Simulation summary

With DFT (r2SCAN), we obtain for the B$_2$Co$_3$Zr (0001) surface (P6/mmm, no. 191) (outermost layer ZrB$_2$, subsurface 3 Co and, on the other side, outermost layer 3 Co, subsurface ZrB$_2$) a mean surface energy of 3.11 J/m² and a mean tensile surface stress averaged over directions of 2.4 N/m.
With DFT (r2SCAN), we obtain for the β′-MoO$_3$ (010) surface (outermost layer 2 O, subsurface Mo$_2$O$_3$) a surface energy of 0.30 J/m2.